Calculated properties

[at 10600 nm, r²SCAN carried to HSE06's gap by Miller's rule] AgYTe2 in P3m1, wavelength: 10600: max. d_eff (phase-matched, λ = 10600 nm) = 29.19 pm/V, d_eff²/n³ for phase-matched SHG at 10600 nm = 37.92 pm²/V², d_powder(10600 nm) = 22.02 pm/V, d_max at 10600 nm for E(2ω) ∥ E(ω) = 33.27 pm/V